Computed values

Formula	Symmetry	Case	Functional	Remark	Result
niobium disilicide	-	film with its surfaces parallel to the (0001) planes, ca. 9 Å thick, outermost niobium exchanged for titanium	DFT (PBEsol)	-	mean density of states in a window of roughly ±0.2 eV centred on EF 0.762 states/eV per atom
WTa	#67	(010) facet, film thickness 4.6 Å	DFT (PBEsol)	-	mean density of states in a window of roughly ±0.2 eV centred on EF 1.273 states/eV per atom
ZnPdSc	#63	(100) facet, film thickness 8.5 Å	DFT (PBEsol)	-	mean density of states in a window of roughly ±0.2 eV centred on EF 0.738 states/eV per atom
SnSTe	#156	-	DFT (LDA)	-	mean density of states in a window of roughly ±0.2 eV centred on EF 0.319 states/eV per atom
WNb	#65	-	DFT (PBE)	-	mean density of states in a window of roughly ±0.2 eV centred on EF 0.675 states/eV per atom; mean magnitude of the group velocity on the Fermi surface 7.002 10⁵ m/s
CdSnP2	R3m	-	DFT (PBEsol)	-	mean density of states in a window of roughly ±0.2 eV centred on EF 0.138 states/eV per atom
PbAu2Na2Ge	#8	(010) facet, film thickness 9.3 Å	DFT (LDA)	-	mean density of states in a window of roughly ±0.2 eV centred on EF 0.346 states/eV per atom
Ag2Cu2Al	I4mm	(110) surface, 8.4 Å film	DFT (r2SCAN)	-	mean density of states in a window of roughly ±0.2 eV centred on EF 0.362 states/eV per atom
Si3CGe2	#119	(100) facet, film thickness 5.4 Å	DFT (PBE)	doubtful: the cell's symmetry or starting geometry may have kept it from a lower structure	mean density of states in a window of roughly ±0.2 eV centred on EF 0.485 states/eV per atom
Al3Rh	#123	(110) facet, film thickness 6.1 Å	DFT (PBE)	-	mean density of states in a window of roughly ±0.2 eV centred on EF 0.654 states/eV per atom
RhPt2	-	film with its surfaces parallel to the (0001) planes, thickness ≈ 14 Å, indexed as {111} in the underlying cubic cell, Ir substituted for the outermost Pt	DFT (PBE)	-	mean density of states in a window of roughly ±0.2 eV centred on EF 1.667 states/eV per atom
Sn4Pt	#68	(001) facet, film thickness 13.1 Å	DFT (r2SCAN)	-	mean density of states in a window of roughly ±0.2 eV centred on EF 0.450 states/eV per atom
NiPtCo	#10	(001) facet, film thickness 12.8 Å	vdW-DF-cx	-	mean density of states in a window of roughly ±0.2 eV centred on EF 1.288 states/eV per atom; DOS spin polarization near EF -68.21 %; maximum atom-resolved spin moment 1.855 μ_B
distrontium cuprate	#71	(001) facet, film thickness 12.7 Å	DFT (PBE)	doubtful	mean density of states in a window of roughly ±0.2 eV centred on EF 0.120 states/eV per atom
TaSTe	#160	2D sheet, thickness of 5 layers	LDA (VWN)	-	mean density of states in a window of roughly ±0.2 eV centred on EF 0.740 states/eV per atom
HfTi3N2	Amm2	(010) surface, 13.9 Å film	DFT (PBEsol)	-	mean density of states in a window of roughly ±0.2 eV centred on EF 0.688 states/eV per atom
TiNbB2	Amm2	-	DFT (LDA)	-	mean density of states in a window of roughly ±0.2 eV centred on EF 0.413 states/eV per atom; mean magnitude of the group velocity on the Fermi surface 4.285 10⁵ m/s
CoIr	#166	(11-20) facet, film thickness 8.0 Å	WC	not the ground state	mean density of states in a window of roughly ±0.2 eV centred on EF 1.474 states/eV per atom; DOS spin polarization near EF -15.31 %; maximum atom-resolved spin moment 1.802 μ_B
chromium disilicide	#139	(110) facet, film thickness 6.5 Å	PW91	doubtful	mean density of states in a window of roughly ±0.2 eV centred on EF 0.911 states/eV per atom
MoIrO5	#38	(010) facet, film thickness 3.9 Å	DFT (PBE)	-	mean density of states in a window of roughly ±0.2 eV centred on EF 0.250 states/eV per atom
LiInO	#123	(110) facet, film thickness 4.3 Å	PW91	-	mean density of states in a window of roughly ±0.2 eV centred on EF 0.212 states/eV per atom
FeCoNi2	Pmmm	(110) surface, 4.0 Å film	DFT (PBEsol)	-	mean density of states in a window of roughly ±0.2 eV centred on EF 1.048 states/eV per atom; DOS spin polarization near EF -64.04 %; maximum atom-resolved spin moment 2.753 μ_B
Co2NiSiGe	#187	(11-20) facet, film thickness 7.6 Å	vdW-DF	-	mean density of states in a window of roughly ±0.2 eV centred on EF 1.086 states/eV per atom
delta′-niobium nitride	-	-	DFT (PBEsol)	-	mean density of states in a window of roughly ±0.2 eV centred on EF 0.210 states/eV per atom; mean magnitude of the group velocity on the Fermi surface 4.531 10⁵ m/s